| Formula | Functional | log10 of the specific contact resistivity in Ω·cm² |
|---|---|---|
| In-doped a-Hf0.50Si0.50/Si contact sample 3 (dopant on Si site 1, layer 2, coordination: 1 Hf + 4 Si) | a tunnelling model on r2SCAN (VASP, relaxed, spin orbit: False) | -8.84 |
| wide model 3 of the a-Ti0.50Si0.50/Si interface with Al_Si in plane 5 (site 3, 4 Si in the first shell) | a tunnelling model on HSE06 + spin-orbit coupling | -8.77 |
| P in a void on the film side of the a-Zr0.50Si0.50/Si interface (sample 2, site 2, coordinated by 3 Zr and 3 Si) | a tunnelling model on HSE06 + spin-orbit coupling | -8.72 |
| Ga-doped a-Ti0.50Si0.50/Si contact sample 19 (dopant on Si site 4, layer 2, coordination: 1 Ti + 4 Si) | a tunnelling model on r2SCAN (VASP, relaxed) | -9.20 |
| Sb_Si at the a-Ni0.50Si0.50/Si contact (plane 3, site 3, 4 Si neighbours, sample 4) | a tunnelling model on HSE06 + spin-orbit coupling | -9.30 |
| As_Ge on the film side of the a-Ti0.50(Si,Ge)0.50/Si0.5Ge0.5 interface (site 3, coordinated by 1 Ti and 3 Si, sample 7) | a tunnelling model on r2SCAN (VASP, relaxed, k points: 4) | -9.09 |
| In for Si in plane 4 (site 2, with 4 Si as neighbours) at a contact of amorphous Ti0.50Si0.50 on Si, sample 3 | a tunnelling model on r2SCAN (VASP, relaxed) | -9.16 |
| P_Si at the a-Co0.50Si0.50/Si contact (plane 3, site 1, 4 Si neighbours, sample 3) | a tunnelling model on r2SCAN (VASP, relaxed, k points: 4) | -9.41 |
| Se-doped a-Co0.50Si0.50/Si contact sample 2 (dopant on Si site 4, layer 2, coordination: 1 Co + 4 Si) | a tunnelling model on r2SCAN (VASP, relaxed) | -9.35 |
| sample 16 of the Si0.5Ge0.5/amorphous Ti0.50(Si,Ge)0.50 junction with P in place of Si at site 1 of plane 1 (adjacent to 2 Ti and 3 Si) | a tunnelling model on r2SCAN (VASP, relaxed) | -8.90 |
| B_Ge at the a-Ti0.50(Si,Ge)0.50/Si0.5Ge0.5 contact (plane 3, site 3, 2 Ge + 2 Si neighbours, sample 1) | a tunnelling model on HSE06 + spin-orbit coupling | -9.21 |
| Ga for Si in plane 3 (site 1, with 2 Ge and 2 Si as neighbours) at a contact of amorphous Ti0.50(Si,Ge)0.50 on Si0.5Ge0.5, wide sample 1 | a tunnelling model on HSE06 + spin-orbit coupling | -9.19 |
| Se for Si in plane 2 (site 1, with 4 Si as neighbours) at a contact of amorphous Ti0.50Si0.50 on Si, sample 23 | a tunnelling model on r2SCAN (our DFT code, unrelaxed) | -9.46 |
| B for Si in plane 2 (site 1, with 2 Ti and 4 Si as neighbours) at a contact of amorphous Ti0.50Si0.50 on Si, sample 9 | a tunnelling model on r2SCAN (VASP, relaxed) | -8.64 |
| Se for Si in plane 4 (site 1, with 1 Ge and 3 Si as neighbours) at a contact of amorphous Ti0.33(Si,Ge)0.67 on Si0.5Ge0.5, sample 4 | a tunnelling model on r2SCAN (VASP, unrelaxed) | -9.45 |
| substitutional As on Si site 5 (1 Ti and 4 Si neighbours) in plane 1 of the a-Ti0.50Si0.50/Si contact (wide sample 6) | a tunnelling model on r2SCAN (VASP, relaxed) | -9.21 |